We ran GGA-PBEsol on Cl substituting for S (site 2 of 2) in Zn2SSe [R3m] (1 in 8) and found that its substitution energy E_sub is 1.5 eV.
When S-site P (PS) (next to 3 Mg and 1 Zn) in ZnCdMg2S4 [Pm] (1 in every 16 substituted) is calculated with GGA-PBEsol, the maximum spin magnetic moment on a single atom is 0.269 Bohr magnetons.
We ran PBE+D3(BJ) on Sb-site Mo (MoSb) (site 3 of 3) in BiSbTe2 [P3m1] (1 in every 9 substituted) and found that its maximum spin magnetic moment on a single atom is 2.081 Bohr magnetons.
We ran r2SCAN+D3(BJ) on a neutral W vacancy (VW) in WK2O4 [C2/m] (28-atom simulation cell) and found that its total magnetic moment per cell is 6 Bohr magnetons and its maximum spin magnetic moment on a single atom is 1.435 Bohr magnetons.